DFT results

## NbSn2 (space group I4/mmm)
PET-MAD-S 1.6 (machine-learned potential) results
formation energy from the elements: 0.00 eV atom⁻¹

## BaCuAs (space group I41md), (110) surface, 4.7 Å film
hybrid DFT (HSE06) results
ionization potential: 3.15 eV

## Co2FeAl (space group Fm-3m), Cd substituting for Co, 1 in 16
DFT (r2SCAN) results
density of states within about 0.4 eV of the Fermi energy: 0.275 states/eV per atom
near-E_F spin polarization: 22.25 %
net spin magnetisation per cell: 43 μ_B
highest spin magnetic moment among all atomic sites: 3.042 μ_B

## ZrTiO4 (space group P-42_1m)
hybrid DFT (HSE06) results
remark: doubtful: it includes the strain energy of another functional's geometry
formation energy from the elements: -3.40 eV atom⁻¹
measured: ZrTiO4 (Pbcn): formation enthalpy = -2024.1 kJ/mol (298 K)